Calculated properties

At the r2SCAN meta-GGA level, amorphous La20.8Ti9.9Hf4Ta1.8O63.5 (remark: a learned potential made the glass) shows an ε_s of 24.3.

According to r2SCAN with HSE06's shift, amorphous Zn16.8Ge11.6Ga6.4Hf5.2O60 (remark: a learned potential made the glass) has a refractive index (633 nm) of 1.925.

At the r2SCAN with HSE06's shift level, amorphous Ta94Hf6 oxide (remark: a learned potential made the glass) shows a calculated Tauc-plot optical bandgap of 4.67 eV and a refractive index (633 nm) of 2.106.

At the r2SCAN+rVV10 level, amorphous Ti13.1Pb9.3Nb6.9Ta5.2O65.6 (remark: a learned potential made the glass) shows a density ρ of 6.202 g/cm³, a Young's modulus of 71.7 GPa, a mean coordination of the cations of 5.82, a mean bond length of 2.141 angstrom and a formation energy per atom (E_form) of -2.80 eV per atom.

According to r2SCAN with HSE06's shift, amorphous Si23.4B10.9La6O34.6N25.1 (remark: a learned potential made the glass) has a calculated Tauc-plot optical bandgap of 4.77 eV and a refractive index (633 nm) of 1.819.

At the r2SCAN+rVV10 level, amorphous Zn33.6Ga13.1O53.3 (remark: a learned potential made the glass) shows a density ρ of 5.351 g/cm³, a Young's modulus of 86.5 GPa, a mean coordination of the cations of 4.20, a mean bond length of 1.951 angstrom and a formation energy per atom (E_form) of -1.68 eV per atom.

At the r2SCAN with HSE06's shift level, amorphous IGTO (In:Ga:Sn = 48:39:13) (remark: a learned potential made the glass) shows a refractive index (633 nm) of 2.044.

At the r2SCAN with HSE06's shift level, amorphous Y11.4Hf10.7Al9.6Si5.2O63.2 (remark: a learned potential made the glass) shows a calculated Tauc-plot optical bandgap of 5.81 eV and a refractive index (633 nm) of 1.882.

At the r2SCAN+rVV10 level, amorphous silver-germanium-tellurium (19 at.% Ag, 43 at.% Ge and 38 at.% Te) (remark: a learned potential made the glass) shows a density ρ of 6.199 g/cm³, a Young's modulus of 39.9 GPa, an average number of nearest neighbors per atom of 4.04, a mean bond length of 2.720 angstrom and a formation energy per atom (E_form) of 0.0754 eV per atom.

At the r2SCAN+rVV10 level, amorphous germanium-arsenic-tellurium-selenium (15 at.% Ge, 10 at.% As, 46 at.% Te and 29 at.% Se) (remark: a learned potential made the glass) shows a density ρ of 4.986 g/cm³, a Young's modulus of 17.2 GPa, an average number of nearest neighbors per atom of 2.45, a mean bond length of 2.567 angstrom and a formation energy per atom (E_form) of -0.0125 eV per atom.

According to r2SCAN meta-GGA, amorphous Zr19.9La6Nb4.3Ta3O66.9 (remark: a learned potential made the glass) has an ε_s of 23.6.

According to r2SCAN meta-GGA, amorphous Si33Al6.8O28.3N31.9 (remark: a learned potential made the glass) has an ε_s of 7.05.